Computed values

When Hg₂ZnTe₃ in Imm2 is calculated with Stillinger-Weber (force field), the bulk modulus B is 45 GPa.

When the (112̄0) face of Zr₂CN in R3̄m (4.9 Å film) is calculated with PET-OMAD-S (machine-learned potential), the specific surface energy is 3.35 J/m².

When a (001) film of SrTe (about 13 Å thick) is calculated with LAK, the ionisation energy is 4.79 eV.

When Ta₃Ge₅Si in C2 is calculated with CHGNet 0.3.0 (machine-learned potential), the V/N is 16.1 Å³/atom.

We ran PBE on an isolated sheet of Sn₂Ge₂Se₇O and found that its DOS within ~0.4 eV of EF is 0.208 states/eV per atom.

When a neutral Sb vacancy (site 2 of 3) in a sheet of BiSb3SeTe5 (20-atom cell) is calculated with LDA, the computed maximum bandgap in the neighbourhood of the Fermi energy is 0.455 eV and the computed energy of the lowest unoccupied state relative to the highest occupied state is 0.000 eV.

When HfTiSi₂ in Pmc2₁ is calculated with SevenNet-0 (machine-learned potential), the V/N is 16.2 Å³/atom.

We ran rev-vdW-DF2 on Mo₃ReS₅Te₂Se in Pm and found that its mixing energy relative to Mo₃ReS₅Se₃ and Mo₃ReS₅Te₃ in the Pm structure is -10.95 meV atom⁻¹.

When a Pb-on-Li substitution (site 2 of 2) in Li₂ZrTeO₆ in R3 (25% Pb) is calculated with LAK, the highest spin moment of any atom is 0.191 μB.

We ran LDA on the (001) surface of TiGeSi in P2/c (6.1 Å film) and found that its computed band gap Eg is 0.00 eV.

We ran RPBE+D3 on a Cd-on-Au substitution in RbAu in Pm3̄m (1 in 16) (remark: doubtful) and found that its net μ_spin per cell is 0.002 μB and its highest spin moment of any atom is 0.000 μB.

When WSTe in R3m is calculated with HSE06, the computed band gap Eg is 0.96 eV.

When Si4Ge3C in P-43m is calculated with revTPSS, the DOS within ~0.4 eV of EF is 0.109 states/eV per atom.

When SnSi2GeO8 in P1 is calculated with r²SCAN (remark: doubtful), the harmonic mean of the directional hole effective masses is 3.284 m₀.

When a sheet of InSbSeTe2 in R3m (3 layers) is calculated with revPBE+D3(BJ), the computed lowest direct bandgap is 0.566 eV.

We ran PBE on a neutral Zr-on-Hf antisite defect in HfZrMo₄ in F4̄3m (24-atom cell, from the pure elements) and found that its defect formation enthalpy ΔHf is 0.09 eV.